DFT results

Compound & Symmetry & System & Functional & Lattice constant c [Å] & Density [g/cm³] & Mean distance to the nearest neighbour [Å] & Shortest distance from Al to its first shell of neighbours [Å] & Longest distance from Al to its first shell of neighbours [Å] & Strain normal to the (100) plane [%] \\
\hline
ScAlN2 & P-4m2 & +0.75% biaxial strain in the (100) plane & DFT-PBEsol & 4.683 & 3.339 & 1.972 & 1.934 & 1.945 & -0.511 \\